First-principles data

DFT (PBEsol) gives Ti_Zr (site 1 of 2) in monoclinic Al₂ZnNiIr₂Zr₃ (Cm) (1-in-9 replacement) an average DOS within approximately ±0.4 eV of the Fermi level of 0.576 states/eV per atom. GAM predicts that the (001) monoclinic cobalt metagermanate surface (C2/c) (slab thickness = 4.9 Å) has a magnetic moment of 0.60 μ_B/atom.